formula; case; method; remark; result
Ge dangling bond back-bonded to two Ge and one O near the HfO2/Ge(001) interface; 0.4 Å into the Ge from interface 2, the lower (001) face of Ge against HfO2, total charge +1, reaction: Ge-H + H in a bond of the channel → bare Ge + H2; DFT (r2SCAN); "one path at one site in one model; an end point may not be fully relaxed; may include a change elsewhere in the stack; more than one step, with one saddle converged; not checked against measurements"; forward barrier 0.63 eV
clean tungsten (110) surface; "reaction HfCp(OMe)3 → C8H13HfO3* + H* (by C-H scission; HfCp(OMe)3 = (cyclopentadienyl)trimethoxohafnium) at a full inhibitor layer of acetylacetone (enol) (bound by Hacac → C5H7O2* + ½ H2; 2.7 per nm²), less one molecule per cell,, 1.48 nm² cell"; r2SCAN+rVV10; "not checked against measurements; other bonds change too"; reaction energy (from the separated reactants to the adsorbed products) -3.45 eV
wurtzite GaN with Yb on 25% of the cation sites; stress-free, one quasi-random Ga36Yb12N48 cell, single domain; DFT (r2SCAN); not checked against measurements; "elastic constant C11 273 GPa; elastic constant C12 131 GPa; elastic constant C13 115 GPa; elastic constant C33 253 GPa; elastic constant C44 75 GPa"
amorphous In-Zn-O with In:Zn = 1:1; "Zn atom (bonded to 4 O; to 5 O without the defect; 2.66 Å from the defect) at an O vacancy holding two H (charge +2; as one H on metal and a hydroxyl; the missing O was bonded to 4 In; nearest metals In at 1.9 Å, In at 2.2 Å, In at 2.3 Å, In at 2.3 Å and Zn at 3.5 Å)"; DFT (r2SCAN); "not checked against measurements; a learned potential made the glass; without the cell's charged background, about 0.2 eV higher per unit of positive charge; with the core hole its sign may differ"; "initial-state Zn 1s binding-energy shift (relative to its element's mean in the defect-free film) 0.38 eV; initial-state Zn 1s binding-energy shift (relative to the same atom without the defect) 0.16 eV"